Simulation summary

r²SCAN gives Ag31 Cu1 O32 S8 Te8 [R3] a theoretical density of 6.52 g cm⁻³, an energy relative to competing phases of 6 meV/atom and a crystal binding energy relative to isolated atoms of 3.57 eV per atom. r²SCAN gives the (12-32) surface of Cs11TlBi4O12 [R3] a surface energy γ of 0.26 J/m2. r2SCAN+rVV10 gives the (211) surface of A15 niobium-germanium an E_vac − E_F of 3.88 eV. HSE predicts that O12 Ra4 Sr3 [C2/c] has an atomic volume of 17.4 Å³ per atom. r²SCAN predicts that magnesium bismuthate [Pnma] has a bulk modulus B of 49 GPa. r2SCAN+rVV10 gives Ca1 La4 N3 O2 [R-3m] a bulk modulus B of 124 GPa. G₀W₀@r2SCAN predicts that strontium arsenate [R-3m] (atoms: as cut) has a calculated electronic energy gap E_g in the G0W0 approximation of 7.39 eV. r²SCAN predicts that thallium hexafluoroarsenate [R-3] has a formation energy from the elements of -2.31 eV per atom. r²SCAN predicts that In2Ti8N9 [R-3m] has an atomic volume of 11.1 Å³ per atom. r²SCAN predicts that LaAlBr6 [Pnna] has a calculated electronic band gap of 3.79 eV. r2SCAN+rVV10 gives Rb1 Sb1 Te2 [I-4m2] a net magnetization of 0.00 μB per atom. r²SCAN gives the (031) surface of zinc orthovanadate [P21/c] a surface energy γ of 0.66 J/m2. r²SCAN predicts that C6 Cr3 Sb1 Sn1 Te2 [P21/m] (remark: the magnetic order is undecided) has a maximum local moment m_max of 3.41 μ_B, a saturation magnetisation μ_0M_s of 0.14 T, an absolute spin polarisation at the Fermi level of 22 % and a ferromagnetic stabilization energy relative to the lowest competing magnetic order of -203 meV per magnetic atom. r2SCAN+rVV10 gives Ba2 O7 Ra2 [Pmma] a theoretical density of 7.02 g cm⁻³, an energy relative to competing phases of 15 meV/atom and a crystal binding energy relative to isolated atoms of 4.73 eV per atom. r²SCAN predicts that the (100) surface of Fe1 Ga2 [P4/mmm] has a surface energy γ of 1.43 J/m2. harmonic phonons (r2SCAN+U, with PBEsol+U's Born charges) gives Ni16Si7PoO32 [P-43m] a softest zone-centre optic mode frequency (r²SCAN+U, negative when imaginary) of 82 1/cm, a highest Γ-point phonon frequency without LO-TO splitting (r2SCAN+U) of 885 1/cm, a min ω_ph(q) over cell-doubling q (r2SCAN+U, < 0 if imaginary) of 60 1/cm, a largest imaginary phonon frequency (r2SCAN+U, reported as negative, 0 if none) of 0 1/cm, a highest lattice vibrational frequency from r2SCAN with a Hubbard U correction of 943 1/cm and a mean phonon wavenumber at the r²SCAN+U level of 420 1/cm.